DFT results

* cuspidine-type Ga₂Gd₄O₉, (011) slab: r²SCAN ionization energy 5.41 eV
* Li2Rh2H3 (space group Cmmm), (201) surface: r²SCAN work function 4.12 eV
* Cu₃Mn (space group I4/mmm, no. 139), (001) slab: r²SCAN surface energy 1.76 J/m2
* Ba₆PdPt₂ (space group P3̄m1, no. 164): r²SCAN+rVV10 shear modulus 7 GPa, Young's modulus 17 GPa
* Al₆Sr (space group P4/mmm, no. 123): r²SCAN density 2.74 g/cm³, cohesive energy 3.33 eV/atom, states at Fermi level 0.471 per eV per atom
* Ba₂Cu₃ (space group R3̄m, no. 166): r²SCAN+rVV10 calculated band gap 0.00 eV
* NbO₁₂Pb₂TaTl₂Zr₂ (space group Pm, no. 6), (111) slab: r²SCAN surface energy 0.96 J/m2
* NaPt₂S₃ (space group P6₃mc, no. 186): optB86b-vdW energy of formation -0.64 eV/atom
* BaS₇ (space group C2, no. 5): r²SCAN density 2.61 g/cm³, cohesive energy 3.44 eV/atom
* Nb₃ZnZr (space group P4mm, no. 99): r²SCAN volume 18.2 Å³/atom
* MgGa2Te2Se2 (space group C2): r²SCAN+rVV10 volume 28.5 Å³/atom
* Be₂MoO₄ (space group Pnma, no. 62): r²SCAN volume 9.8 Å³/atom
* La6Ni6P16S (space group R3m), (02-21) surface, no spin: r²SCAN surface energy 1.06 J/m2
* O₈Ti₃Zn₂ (space group P1̄, no. 2): PBE0 calculated band gap 5.50 eV
* N₅Sc₄Zr (space group I4/m, no. 87), spin-orbit: if heavy: r²SCAN resistivity at 300 K of a square wire 8 nm wide in r2SCAN, with any correction for spin-orbit coupling 28.4 μΩ cm
* high-pressure cubic F₂Pd, temperature: 300: Boltzmann equation in r²SCAN mean width of the phonons, as a share of their frequency, in r2SCAN at 300 K 1.2 %, share of the lattice thermal conductivity that is tunnelling between modes at 300 K by the Boltzmann equation in r2SCAN 2.45 %